Simulation summary

crystalline ZrF4 (space group C2/c), etch reaction ZrF4(s) + 3 Hacnac(g) → ZrF(acnac)3(g) + 3 HF(g) (acnac = 4-iminopent-2-en-2-olate) by r2SCAN+rVV10 => overall reaction energy per atom removed 3.02 eV
crystalline Sc2O3 (space group Ia-3), etch reaction 1/2 Sc2O3(s) + 3 CH3OH(g) → Sc(OCH3)3(g) + 1.5 H2O(g) by RPBE//r2SCAN+rVV10 (remark: only r2SCAN+rVV10 has a lab check's verdict) => overall reaction energy per atom removed 1.65 eV